First-principles data

r²SCAN gives a Ga atom (bonded to 4 O; 3.72 Å from the defect) at interstitial H (charge -1; as a hydroxyl; nearest metals Zn at 2.6 Å, In at 2.7 Å, In at 3.0 Å, In at 3.1 Å and In at 3.1 Å) in amorphous 2:1:1 indium-gallium-zinc oxide (remark: not checked against measurements; a learned potential made the glass; metals trap two of the electrons, and in HSE06 such forms are almost never as stable as charge +1; includes a lasting rearrangement of the glass; without the cell's charged background, about 0.2 eV higher per unit of positive charge; with the core hole its sign may differ) an initial-state Ga 1s core-level shift (CLS) from the mean Ga binding energy in the defect-free film of -0.05 eV and an initial-state chemical shift of the Ga 1s XPS binding energy from the same atom's defect-free value of 0.09 eV.